At the DD-r2SCAN level, a F substitutional on O neighboring a H interstitial in monoclinic hafnium dioxide in P2_1/c (on O bonded to 3 Hf at 2.08 Å on average, magnetization 1 μB per cell at charge +1 and 0 μB per cell at charge 0, not the lowest-energy form at charge 0) (remark: one charge is never the lowest (negative U); a lower electronic state was found; such values missed their lab check) shows a vertical excitation energy from the defect level to the CBM, initial charge state 0 of 1.43 eV.